Calculated properties

formula; case; theory; remark; result
bare Ge(100), with buckled dimers (p(2×2)); "surface Ge atom (bonded to 3 Ge, and to C of the adsorbate; 0.6 Å below the adsorbate-free surface's top heavy atom; one of 2 alike) beside intact adsorbed Ru(EtCp)2, coverage 0.78 per nm²"; r2SCAN ΔSCF on r2SCAN+rVV10 geometries; "its lab check passed, but had no case like this; partly dissociated, with a bond stretched by over 18%; a 3p hole stands in for the 3d one"; "binding energy E_b of the germanium 3d5/2 level with respect to the vacuum level of the surface without adsorbates (calibrated to one measured line) 33.78 eV; Ge 3d5/2 core-level shift with respect to the substrate line -0.02 eV; initial-state contribution to the Ge 3d5/2 core-level shift relative to the substrate peak 0.00 eV; core-hole screening contribution to the Ge 3d5/2 BE shift relative to the substrate signal -0.02 eV"
bare Si0.5Ge0.5(100), with buckled dimers (p(2×2)); "surface Ge atom (bonded to 2 Si and Ge, and to Si of the adsorbate; 0.4 Å below the adsorbate-free surface's top heavy atom) beside reacted Si2H6 (split into SiH3 (on Si) and SiH3 (on Ge)), coverage 0.82 per nm²"; HSE06 ΔSCF on r2SCAN+rVV10 geometries; "its lab check passed, but had no case like this; one random arrangement of the alloy; a 3p hole stands in for the 3d one; other products may be lower"; "binding energy E_b of the germanium 3d5/2 level with respect to the vacuum level of the surface without adsorbates (calibrated to one measured line) 34.08 eV; Ge 3d5/2 core-level shift with respect to the substrate line 0.14 eV"